| Formula | Symmetry | Functional | Result |
|---|---|---|---|
| rhombohedral Lu2FeZnO6 | R-3, no. 148 | MACE-MPA-0 (machine-learned potential) | Hill-averaged shear modulus G_H 42.34 GPa; Young's modulus E in the Hill approximation 112.9 GPa; elastic stiffness c11 225.1 GPa; elastic stiffness c12 130.7 GPa; elastic stiffness c13 54.69 GPa; elastic stiffness c33 142.4 GPa |
| rhombohedral Hg6S5Se | R3m, no. 160 | PET-OMAD-S (machine-learned potential) | Hill-averaged shear modulus G_H 13.39 GPa; Young's modulus E in the Hill approximation 37.20 GPa; elastic stiffness c11 75.83 GPa; elastic stiffness c12 49.98 GPa; elastic stiffness c13 41.59 GPa; elastic stiffness c33 87.77 GPa |
| orthorhombic La3Ti3Al2C2 | Fmmm, no. 69 | PET-MAD-S 1.6 (machine-learned potential) | Hill-averaged shear modulus G_H 41.91 GPa; Young's modulus E in the Hill approximation 106.6 GPa; Γ-point frequency of the computational cell's topmost phonon branch 513.9 cm-1; ν_H 0.272; longitudinal sound speed in the polycrystalline material 5.165 km/s; polycrystalline shear wave velocity 2.891 km/s |
| monoclinic YIn2ScN4 | Pm, no. 6 | PET-OMAD-S (machine-learned potential) | Hill-averaged shear modulus G_H 39.26 GPa; Young's modulus E in the Hill approximation 106.7 GPa; ν_H 0.358; longitudinal sound speed in the polycrystalline material 5.652 km/s; polycrystalline shear wave velocity 2.655 km/s; Θ_D (elastic) 355.8 K |
| Mg2HgZnTe4 | P3m1 | PET-OMat-S (machine-learned potential) | Hill-averaged shear modulus G_H 13.64 GPa; Young's modulus E in the Hill approximation 36.25 GPa; elastic stiffness c11 54.65 GPa; elastic stiffness c12 28.50 GPa; elastic stiffness c13 22.15 GPa; elastic stiffness c33 63.50 GPa |
| W2NiPt | Pmmm | MACE-MPA-0 (machine-learned potential) | Hill-averaged shear modulus G_H 88.63 GPa; Young's modulus E in the Hill approximation 242.4 GPa; ν_H 0.368; longitudinal sound speed in the polycrystalline material 4.881 km/s; polycrystalline shear wave velocity 2.234 km/s; Θ_D (elastic) 307.2 K |
| hexagonal KLaO2 | P63/mmc, no. 194 | GGA-PBEsol | Hill-averaged shear modulus G_H 32.79 GPa; Young's modulus E in the Hill approximation 85.06 GPa; elastic stiffness c11 162.0 GPa; elastic stiffness c12 59.93 GPa; elastic stiffness c13 27.90 GPa |
| trigonal MgLaAg2Hg2 | P-3m1, no. 164 | PET-MAD-S 1.6 (machine-learned potential) | Hill-averaged shear modulus G_H 13.88 GPa; Young's modulus E in the Hill approximation 38.84 GPa; elastic stiffness c11 104.2 GPa; elastic stiffness c12 67.30 GPa; elastic stiffness c13 42.21 GPa; elastic stiffness c33 80.35 GPa |